Compound  Space group  System  Functional  Remark  Result
the gas-phase dissociative electron attachment e⁻ + Pt(MeCp)Me2(NH2) → Pt(MeCp)Me(NH2)⁻ + CH3  -  -  r²SCAN-D4//ωB97X-D3(BJ)  not checked against measurements  thermodynamic energy threshold E_thr at 0 K 0.43 eV
fluorine substituting for oxygen in amorphous indium gallium zinc oxide (In:Ga:Zn = 1:3:6)  -  O site with Ga–O = 1.83 Å, Zn–O = 2.04 Å and In–O = 2.13 Å before defect formation  HSE06 (relaxed in HSE06)  a learned potential made the glass; not checked against measurements; one site in one model  Fermi level, counted upwards from the conduction band minimum, at which the ion takes two electrons and parts into a neutral O vacancy and a distant ion (charge +1) 0.05 eV
wurtzite GaN  P63mc  Be on Ga's site next to F on N's site, net spin 1 μB at charge 0 and 0 μB at charge -1  r2SCAN  one charge is never the lowest (negative U); such barriers missed their lab check, and real ones can be far lower  classical electron capture barrier at charge 0 from the configuration coordinate diagram 0.15 eV; Marcus barrier height for electron trapping at the defect with charge 0 0.13 eV; Marcus-theory energy barrier to hole capture, initial charge -1 0.36 eV
HfN (hafnium nitride)  #225  vacancy-mediated migration of germanium, Hf-site substitutional–vacancy pair, vacancy also on the Hf site  RPBE on r²SCAN geometries  not checked against measurements  solute–vacancy binding energy (positive = attractive) 0.06 eV
bare Ni(111) surface  -  ordered monolayer of the thiol C8H18S (R-SH → RS* + ½ H2, R = octyl), molecular coverage 4.81 nm⁻², 1 per periodic cell  optB88-vdW on rev-vdW-DF2 geometries  this kind of calculation missed its lab check; such changes were mostly too negative; noisy by about 0.05 eV  work function shift ΔΦ on coating -1.99 eV
amorphous InGaZnO4 bearing 6.9 OH groups per square nanometer  -  surface Ga atom (bonded to 4 O, and to O of the adsorbate; 2.3 Å below the adsorbate-free surface's top heavy atom) beside the adsorbed product of the step O-SnMe(NMe2)2* + H2O → O-SnMe(NMe2)(OH)* + HNMe2 (earlier: SnMe(NMe2)3 binds at O-H and loses NMe2 as HNMe2), adsorbed at an areal density of 0.86/nm²  HSE06 ΔSCF on r²SCAN+rVV10 geometries  its lab check passed, but had no case like this; one small patch, and a learned potential made the glass; the surface is metastable, as it has a lower form; the product may have lower forms  Ga 2p3/2 binding energy shift relative to the substrate peak 0.55 eV
NbAs (niobium arsenide)  #109  unsupported (112) film with a thickness of 0.68 nm, made, 6-atomic-layer slab, asymmetric termination, ordered Cl adsorption on the Nb-terminated top side at a coverage of 3.2 × 10¹⁴ atoms/cm²  PBEsol on rescaled r²SCAN geometries  not checked against measurements  E_ads per Cl atom (vs. ½ Cl2, negative = exothermic, ZPE excluded) -3.29 eV
α-quartz silica  -  arsenic-carbon pair (As_Si–C_O), ground-state structure at each charge state q  DD-r²SCAN  the supercell may bias an open shell's anisotropy; not checked against measurements  formation energy sensitivity to equibiaxial tensile strain in the (001) plane for the defect with charge 0, ∂E_form/∂ε -168 meV/%; dE_f/dε for uniaxial stress ∥ [100] (ε > 0 in tension, q = 0, min. over orientations) -110 meV/%; maximum ∂E_form/∂ε over orientations, uniaxial tension along [100] with lateral relaxation, charge state 0 -6 meV/%
Zn-substituted BeO in the zinc blende structure, with a Zn cation site fraction of 8.33%  -  relaxed lattice parameters and positions (zero stress), one Be44Zn4O48 SQS, no configurational averaging  r²SCAN+rVV10  not checked against measurements  energy referenced to the wurtzite polymorph 9.6 meV per formula unit
Ru(0001), with a full layer of H in fcc hollows  -  N atom (bonded to 2 C and Si) of intact adsorbed SiH3(NMe2), coverage 0.99 per nm²  PBEsol ΔSCF on r²SCAN+rVV10 geometries  not checked against measurements  core-level N 1s binding-energy shift (relative to N bonded to 2 C and Si in gaseous SiH3(NMe2), after adding the adsorbate-free surface's work function) -0.76 eV
gaseous IrCp(vtms)(CO)⁺  -  doublet, cation of: carbonyl(cyclopentadienyl)(vinyltrimethylsilane)iridium  ωB97X-D3(BJ)  -  shortest Ir–C bond length (central atom to ligand) 1.900 Å; longest Ir–C distance from the central atom to a ligand 2.254 Å; C–Ir–Cp(centroid) angle 130 deg; C-Ir-vtms angle 95 degrees; Cp-Ir-vtms angle 131 degrees
aqueous oxidation of the Si-H bond of SiH(CH3)2-H (a cluster model of hydrogen-rich SiC or SiCO) by peracetic acid  -  extra explicit H2O: 3, etchant: 1 mol/L, mechanism: one-step oxidation  r²SCAN-D4/SMD//B3LYP-D4  this method missed its lab check; B3LYP-D4 and ωB97M-V disagree, so the saddle may be misplaced  Gibbs free energy barrier at 25 °C (largest rise from the reactants or any preceding minimum) 72.8 kJ mol⁻¹; log10 of the pseudo-first-order Eyring rate constant per bond in s⁻¹ at 25 °C and 1 mol/L etchant 0.0
amorphous Ga-Zn oxide (Ga:Zn = 5:1)  -  Ga atom (neighbours O at 1.85, 1.86 and 1.88 Å; H at 1.55 Å; nearest metal Ga at 2.75 Å; 1.55 Å from the defect) at interstitial H (charge -1; as H on metal; nearest metals Ga at 1.5 Å, Ga at 2.5 Å, Ga at 2.8 Å, Ga at 2.9 Å and Ga at 2.9 Å)  HSE06 ΔSCF on r²SCAN geometries  not checked against measurements; a learned potential made the glass; usually not the lowest form at this charge; includes a lasting rearrangement of the glass; without the cell's charged background, about 0.2 eV higher per unit of positive charge  gallium 2p core-level binding energy minus its mean value in the film without defects -0.35 eV
amorphous In-Ga oxide (In:Ga = 1:1)  -  Ga atom (bonded to 4 O; 2.35 Å from the defect) at an O vacancy (charge 0; the missing O was bonded to 3 Ga; nearest metals Ga at 1.4 Å, Ga at 1.9 Å, Ga at 2.3 Å, In at 3.4 Å and Ga at 3.7 Å)  LAK on r²SCAN geometries  such values missed their lab check; a learned potential made the glass  ⁷¹Ga quadrupolar coupling constant C_Q 18.6 MHz
bare Co(0001) surface  -  ordered monolayer of the sulfonic acid C6H6O3S (R-SO3H → RSO3* + ½ H2, R = phenyl), molecular coverage 4.76 nm⁻², 2 per periodic cell  rev-vdW-DF2  not checked against measurements  reaction energy per molecule relative to the uncoated surface and gas-phase molecules (negative = favorable) -1.63 eV; monolayer formation energy per unit area from the uncoated surface and the gas (negative if favourable) -7.7 eV/nm²; work function of the surface without the monolayer 5.23 eV
protonolysis reaction SiCl(CH3)3(g) + PH3(g) → CH3Si(CH3)2PH2(g) + HCl(g)  -  -  transition-state theory with Eckart tunneling on PBE0-D3(BJ)//ωB97X-D3(BJ)  the same calculation in ωB97M-V missed its lab check on rates  common logarithm of the high-pressure limiting rate coefficient in cm³ molecule⁻¹ s⁻¹ at 100 °C -32.2; common logarithm of the high-pressure limiting rate coefficient in cm³ molecule⁻¹ s⁻¹ at 200 °C -28.2; common logarithm of the high-pressure limiting rate coefficient in cm³ molecule⁻¹ s⁻¹ at 300 °C -25.6; common logarithm of the high-pressure limiting rate coefficient in cm³ molecule⁻¹ s⁻¹ at 400 °C -23.8
Mo36Si54N10 (amorphous)  -  from a melt-quench simulation  PBEsol  a learned potential made the glass  typical N–N nearest-neighbor distance 2.77 Å; typical nearest-neighbour distance from N to Mo 2.13 Å; typical nearest-neighbour distance from N to Si 1.77 Å; typical Mo–Mo nearest-neighbor distance 2.84 Å; typical nearest-neighbour distance from Mo to Si 2.45 Å; typical Si–Si nearest-neighbor distance 2.47 Å
Cu  Fm-3m  randomly placed W atoms on Cu sites, 2.9 per 100 lattice sites  PBEsol  -  typical W–W nearest-neighbor distance 3.96 Å; typical nearest-neighbor distance from W to Cu 2.55 Å; typical Cu–Cu nearest-neighbor distance 2.51 Å
amorphous In-Zn-O with In:Zn = 2:1  -  In atom (bonded to 5 O; 3.20 Å from the defect) at an O vacancy (charge +2; the missing O was bonded to 3 In; nearest metals In at 1.9 Å, In at 2.2 Å, In at 2.5 Å, In at 3.0 Å and In at 3.2 Å)  r2SCAN  not checked against measurements; a learned potential made the glass; without the cell's charged background, about 0.2 eV higher per unit of positive charge; with the core hole its sign may differ  initial-state In 1s core-level shift (CLS) from the mean In binding energy in the defect-free film 0.34 eV; initial-state In 1s core-level shift (CLS) from the same atom's binding energy in the pristine structure -0.16 eV
gaseous Pt(SiF2CH3)(MeCp)(CH3)2  -  -  ωB97X-D3(BJ)  -  permanent dipole moment 4.10 D
clean RuO2(110)  -  reaction NH3 → NH2* + H* (dissociative adsorption), 1.18 nm² supercell  RPBE//r²SCAN+rVV10  not checked against measurements; its electronic state is in doubt; r2SCAN+rVV10's magnetism here may be an artefact  E_ads before reaction (negative = bound) -1.17 eV; reaction energy with the separated reactants as the zero of energy, to the product -0.58 eV
O-enriched TiN(001)/monoclinic HfO2(010)/TiN(001) heterostructure (O excess of 3.7 nm⁻²)  -  O atom (bonded to 3 Hf at 2.01 to 2.15 Å; 2.7 Å from the defect's centre; 4.3 Å into the monoclinic HfO2(010) from the electrode's outer plane) at N on O's site (2.1 Å into the monoclinic HfO2(010) from the electrode's outer plane) in a stack  LAK ΔSCF on r²SCAN geometries  atoms' shifts narrowly missed their lab check; one small model of the interface  O 1s chemical shift relative to the same atom in the absence of the defect -0.19 eV
non-crystalline MgSiO3  -  reaction Si-O + HCl → Si-Cl + H-O of one molecule with one Si-O bond, for one 1.63 Å Si–O bond chosen for a low-energy transition state, attacked Si bonded to 4 O, leaving O bonded to 1 Si and 2 Mg at 113° and 127° to that bond  r²SCAN on r²SCAN+rVV10 geometries  the same calculation in r2SCAN+rVV10 missed its lab check on reaction energies; a learned potential made the glass; other bonds change too; the search is unsure in glasses with a metal; the molecule falls apart with no barrier; the attacked bond doesn't fully break  energy change on reaction, starting from the free gas and the gas-free glass (negative when favoured) 0.56 eV
Ge0.875Sn0.125(001)-(2×1) at the Ge in-plane lattice parameter (ε = −1.9%), otherwise clean  -  reaction Cl* + H* → HCl(g) (recombinative desorption) at neighbouring atoms of two dimers in one row (Ge-Cl and Ge-H), 2.56 nm² supercell  rev-vdW-DF2//r²SCAN+rVV10  r2SCAN+rVV10 missed its lab check on barriers; a state with two lone dangling bonds may have a lower, spin-polarized form; one random arrangement of the alloy; the saddle may be that of another motion  E_act 1.23 eV; overall barrier height, largest energy difference between any state and a later, higher one, counting desorption 1.47 eV